Simulation summary

Y2Ni2In (space group P4/mbm), (201) surface, no spin by r2SCAN → work function 3.54 eV
LiAu2Si (space group Pnma), (100) surface by r2SCAN → work function 4.04 eV
La4AuTe3 (space group Cmmm, No. 65), (201) slab by r2SCAN+rVV10 → work function 2.93 eV
Fe5Co6Al (space group Immm, No. 71), (101) slab by RPBE → work function 4.23 eV